Calculated properties

Pd6AlSb2 (space group P-62m) by r2SCAN => width of hyperbolic range 0.00 eV, mean interband ε2 from 800 to 2500 nm 35
CaYNi4Sn2 (space group P-6m2) by r2SCAN => width of hyperbolic range 0.00 eV, mean interband ε2 from 800 to 2500 nm 13
LaAgIn3 (space group C2/m) by r2SCAN => width of hyperbolic range 0.00 eV, mean interband ε2 from 800 to 2500 nm 50
Sr4Cu3In (space group Pmm2) by r2SCAN => width of hyperbolic range 0.00 eV, mean interband ε2 from 800 to 2500 nm 32
Y2InGe2 (space group P4/mbm) by r2SCAN => width of hyperbolic range 0.00 eV, mean interband ε2 from 800 to 2500 nm 28
Ag4Sb3Se8 (space group R-3m) by r²SCAN+rVV10 => width of hyperbolic range 0.00 eV, mean interband ε2 from 800 to 2500 nm 5.0
La3Pd3Al8 (space group Immm) by r2SCAN => width of hyperbolic range 0.00 eV, mean interband ε2 from 800 to 2500 nm 38
CoRhTe6 (space group R-3) by r2SCAN => width of hyperbolic range 0.00 eV, mean interband ε2 from 800 to 2500 nm 42
La3Mg2Zn (space group Cmmm) by r2SCAN => width of hyperbolic range 0.00 eV, mean interband ε2 from 800 to 2500 nm 33
Ta4Nb3Ni6 (space group R-3m) by r2SCAN => width of hyperbolic range 0.00 eV, mean interband ε2 from 800 to 2500 nm 68
Nb4CoGa (space group P4/mcc) by r2SCAN => width of hyperbolic range 0.00 eV, mean interband ε2 from 800 to 2500 nm 49
SrCa2RhIn (space group P4/mmm) by r2SCAN => width of hyperbolic range 0.00 eV, mean interband ε2 from 800 to 2500 nm 18
Y2Rh4Ga5 (space group Fmmm) by r2SCAN => width of hyperbolic range 0.00 eV, mean interband ε2 from 800 to 2500 nm 33
Cu6Al5 (space group Cmmm) by r2SCAN => width of hyperbolic range 0.00 eV, mean interband ε2 from 800 to 2500 nm 38
LaTiPt2Zn (space group I-4m2) by r2SCAN => width of hyperbolic range 0.00 eV, mean interband ε2 from 800 to 2500 nm 39
Y6Pt2Zn (space group Immm) by r2SCAN => width of hyperbolic range 0.00 eV, mean interband ε2 from 800 to 2500 nm 39
Y3Pt4Ga2 (space group C2/m) by r2SCAN => width of hyperbolic range 0.00 eV, mean interband ε2 from 800 to 2500 nm 40
Y4RuZn3 (space group P4/mmm) by r2SCAN => width of hyperbolic range 0.00 eV, mean interband ε2 from 800 to 2500 nm 20
YbFe2Si2 (space group I4/mmm) by r2SCAN => width of hyperbolic range 0.00 eV, mean interband ε2 from 800 to 2500 nm 33
Mg4ZnGa2 (space group R-3m) by r2SCAN => width of hyperbolic range 0.00 eV, mean interband ε2 from 800 to 2500 nm 24
Ta4Nb3Mn (space group P4/mmm) by r2SCAN => width of hyperbolic range 0.00 eV, mean interband ε2 from 800 to 2500 nm 31
Mg2AgSn (space group P21/m) by r2SCAN => width of hyperbolic range 0.00 eV, mean interband ε2 from 800 to 2500 nm 38
LaNiGa2 (space group R-3m) by r2SCAN => width of hyperbolic range 0.00 eV, mean interband ε2 from 800 to 2500 nm 32
ordered YPd2Ga1.5Al0.5 (space group P-4m2) by r2SCAN => width of hyperbolic range 0.00 eV, mean interband ε2 from 800 to 2500 nm 41
Ni12AlAs3 (space group P4/mmm) by r2SCAN => width of hyperbolic range 0.00 eV, mean interband ε2 from 800 to 2500 nm 47
Sc3Ag3Au2 (space group P-62m) by r2SCAN => width of hyperbolic range 0.00 eV, mean interband ε2 from 800 to 2500 nm 43
LaY3Al8 (space group R3m) by r2SCAN => width of hyperbolic range 0.00 eV, mean interband ε2 from 800 to 2500 nm 38
Ni3Zn2Ga2 (space group R-3m) by r2SCAN => width of hyperbolic range 0.00 eV, mean interband ε2 from 800 to 2500 nm 30
Mg3Zn3Ga8 (space group Immm) by r2SCAN => width of hyperbolic range 0.00 eV, mean interband ε2 from 800 to 2500 nm 68
Zr3AsP2 (space group P63/mmc) by r2SCAN => width of hyperbolic range 0.00 eV, mean interband ε2 from 800 to 2500 nm 40
TiTa2C3 (space group Immm) by r2SCAN => width of hyperbolic range 0.00 eV, mean interband ε2 from 800 to 2500 nm 13
Pr3Tl5 (space group Cmcm) by r2SCAN => width of hyperbolic range 0.00 eV, mean interband ε2 from 800 to 2500 nm 38